clean Ge(001)-2×1, band of the Ge-H stretch of GeH bonded to three Ge (one mode per cell) at the reacting site after the step GeH4(g) → GeH3* + H* (at the two atoms of one dimer (bare Ge and bare Ge)), 2.6 nm² cell / GGA-PBEsol (remark: the product may have lower forms) / mean bond distance of the stretching bonds 1.554 Å
ZrSi2 (Cmcm), B trapped at a vacancy of Zr, B next to 3 Si and 1 Zr, host Si displaced off the lattice sites / r²SCAN (remark: not checked against measurements) / binding energy E<sub>b</sub> between the vacancy and the B interstitial (zero-point vibrations omitted, positive if binding is favourable) 1.45 eV / interstitial B–vacancy binding energy including zero-point energy (positive = attractive) 1.45 eV
interstitial H near SiO<sub>2</sub> on Si-strained Si<sub>0.5</sub>Ge<sub>0.5</sub>(001), 1.1 Å into the amorphous SiO2 from interface 2, bonded to 2 Si at charge +1, bonded to 1 Si at charge -1, Fermi level at the VBM of Si0.5Ge0.5, against H2 molecules / HSE (remark: one site in one model; its rebonding leaves an atom further out short of a bond; not checked against measurements) / E<sub>form</sub>(q = 0) 1.17 eV
surface-hydroxylated (0001) α-Al<sub>2</sub>O<sub>3</sub> (areal density of bridging OH = 15.3 nm⁻²), Al atom (in AlHO; bonded to O, and to 3 O of the surface) of the adsorbed product of the step (O)2AlCl* + H2O → (O)2Al(OH)* + HCl (earlier: AlCl3 monomer binds at O-H and loses Cl as HCl, then the grafted group loses Cl as HCl to another O-H), surface coverage 0.73 nm⁻² / HSE06 ΔSCF on r2SCAN+rVV10 geometries (remark: its lab check passed, but had no case like this; its calibration, in a metal, may not carry over; the product may have lower forms) / binding energy E<sub>b</sub> of the aluminum 2p3/2 level with respect to the vacuum level of the surface without adsorbates (calibrated to one measured line) 77.42 eV